{"compound": "ordered Sn0.75Si0.25O2", "space_group": "C2", "method": "GGA-PBEsol", "ρ [g/cc]": 5.520, "nearest-neighbor distance averaged over all atoms [Å]": 1.899, "a-axis length [Å]": 5.685, "unit-cell parameter b [Å]": 5.669, "unit-cell edge length c [Å]": 9.563, "β (conventional cell) [degrees]": 90.78}
{"compound": "Nb6InGa", "space_group": "Pm-3", "method": "GGA-PBEsol", "ρ [g/cc]": 8.822, "nearest-neighbor distance averaged over all atoms [Å]": 2.615, "a-axis length [Å]": 5.188, "mean distance between the gallium site and the 12 closest atoms [Å]": 2.884}
{"compound": "Ni4FeYSe8", "space_group": "F-43m", "method": "GGA-PBE", "ρ [g/cc]": 5.785, "nearest-neighbor distance averaged over all atoms [Å]": 2.470, "a-axis length [Å]": 10.51, "mean distance between the selenium site and the 4 closest atoms [Å]": 2.498}
{"compound": "PtCo2Nb", "space_group": "P4/mmm", "method": "r²SCAN", "ρ [g/cc]": 12.79, "nearest-neighbor distance averaged over all atoms [Å]": 2.632, "a-axis length [Å]": 3.810, "unit-cell edge length c [Å]": 3.632, "mean distance between the platinum site and the 12 closest atoms [Å]": 2.652}
{"compound": "Li6NAs", "space_group": "P-6m2", "method": "GGA-PBEsol", "ρ [g/cc]": 2.215, "nearest-neighbor distance averaged over all atoms [Å]": 2.195, "a-axis length [Å]": 4.014, "unit-cell edge length c [Å]": 7.015, "mean distance between the arsenic site and the 5 closest atoms [Å]": 2.361}
{"compound": "TiMoN2", "space_group": "P-3m1", "method": "r²SCAN", "ρ [g/cc]": 7.253, "nearest-neighbor distance averaged over all atoms [Å]": 2.138, "a-axis length [Å]": 2.863, "unit-cell edge length c [Å]": 5.542, "mean distance between the titanium site and the 6 closest atoms [Å]": 2.118}
{"compound": "LuCu2Si2", "space_group": "I4/mmm", "method": "GGA-PBEsol", "ρ [g/cc]": 8.028, "nearest-neighbor distance averaged over all atoms [Å]": 2.453, "a-axis length [Å]": 3.865, "unit-cell edge length c [Å]": 9.923, "mean distance between the lutetium site and the 16 closest atoms [Å]": 3.055, "expt.": "a = 3.907, c = 9.995 Å (ThCr2Si2 type, powder, 300 K, X-ray diffraction)"}
{"compound": "α-Sn", "method": "GGA-PBEsol", "remark": "doubtful", "ρ [g/cc]": 5.646, "expt.": "density = 5.75 g/cm³ (gray tin)"}